Calculated properties

[r²SCAN+rVV10] monoclinic C14H18MgO6 (space group P21/c): mean Bader charge on magnesium atoms = 1.78 e, mean Bader charge on hydrogen atoms = 0.05 e, mean Bader charge on carbon atoms = 0.36 e, mean Bader charge on oxygen atoms = -1.28 e
[r2SCAN] hexagonal BaSrPt4Sn2 (space group P-6m2): mean Bader charge on barium atoms = 1.35 e, mean Bader charge on strontium atoms = 1.46 e, mean Bader charge on platinum atoms = -0.99 e, mean Bader charge on tin atoms = 0.58 e
[r2SCAN] orthorhombic La5CoIrAu2 (space group Cmc21): mean Bader charge on lanthanum atoms = 1.25 e, mean Bader charge on cobalt atoms = -1.12 e, mean Bader charge on iridium atoms = -1.76 e, mean Bader charge on gold atoms = -1.68 e
[r2SCAN] orthorhombic KNaS (space group Pnma): mean Bader charge on potassium atoms = 0.78 e, mean Bader charge on sodium atoms = 0.82 e, mean Bader charge on sulfur atoms = -1.60 e
[r2SCAN] orthorhombic La3Au8Sn3 (space group Immm): mean Bader charge on lanthanum atoms = 1.71 e, mean Bader charge on gold atoms = -0.71 e, mean Bader charge on tin atoms = 0.19 e
[r2SCAN] tetragonal Sr2Ag3GaAl4 (space group P-4m2): mean Bader charge on strontium atoms = 1.37 e, mean Bader charge on silver atoms = -1.67 e, mean Bader charge on gallium atoms = -1.04 e, mean Bader charge on aluminum atoms = 0.82 e
[r2SCAN] cubic Sr3Ir4Sn13 (space group Pm-3n): mean Bader charge on strontium atoms = 1.37 e, mean Bader charge on iridium atoms = -1.38 e, mean Bader charge on tin atoms = 0.11 e
[r²SCAN+rVV10] triclinic C10H16Cu3N10Zn (space group P-1): mean Bader charge on copper atoms = 0.80 e, mean Bader charge on zinc atoms = 1.36 e, mean Bader charge on carbon atoms = 0.59 e, mean Bader charge on nitrogen atoms = -1.35 e, mean Bader charge on hydrogen atoms = 0.24 e
[r2SCAN] monoclinic Ca3Zn4Al7 (space group C2/m): mean Bader charge on calcium atoms = 1.32 e, mean Bader charge on zinc atoms = -1.39 e, mean Bader charge on aluminum atoms = 0.23 e
[r2SCAN] Y3Pd4Si4 (space group Immm): mean Bader charge on yttrium atoms = 1.79 e, mean Bader charge on palladium atoms = -1.15 e, mean Bader charge on silicon atoms = -0.19 e
[r2SCAN] cubic Co2HfGe (space group Fm-3m): mean Bader charge on cobalt atoms = -0.51 e, mean Bader charge on hafnium atoms = 1.48 e, mean Bader charge on germanium atoms = -0.45 e
[r2SCAN] monoclinic Bi2Ti4O11 (space group C2/c): mean Bader charge on bismuth atoms = 1.97 e, mean Bader charge on titanium atoms = 2.35 e, mean Bader charge on oxygen atoms = -1.21 e
[r²SCAN+U] monoclinic K2CeGe2O6 (space group C2/m): mean Bader charge on potassium atoms = 0.86 e, mean Bader charge on cerium atoms = 2.48 e, mean Bader charge on germanium atoms = 1.81 e, mean Bader charge on oxygen atoms = -1.30 e
[r2SCAN] orthorhombic Ag7Zn2GaSn2 (space group Cmmm): mean Bader charge on silver atoms = -0.14 e, mean Bader charge on zinc atoms = 0.20 e, mean Bader charge on gallium atoms = 0.23 e, mean Bader charge on tin atoms = 0.17 e
[r²SCAN+rVV10] Tl2CeP2S7 (space group P21/c): mean Bader charge on thallium atoms = 0.70 e, mean Bader charge on cerium atoms = 1.92 e, mean Bader charge on phosphorus atoms = 1.51 e, mean Bader charge on sulfur atoms = -0.90 e
[r²SCAN+rVV10] tetragonal Li2HgGeSe4 (space group I-42m): mean Bader charge on lithium atoms = 0.87 e, mean Bader charge on mercury atoms = 0.44 e, mean Bader charge on germanium atoms = 1.09 e, mean Bader charge on selenium atoms = -0.82 e